{"formula": "Al6Ca3N8", "sg": "Pbam, orthorhombic", "xc": "r²SCAN", "E_form [eV per atom]": -1.36}
{"formula": "Ti6NiSr18Ge2O36", "sg": "Fmmm, orthorhombic", "xc": "r²SCAN", "E_form [eV per atom]": -3.07}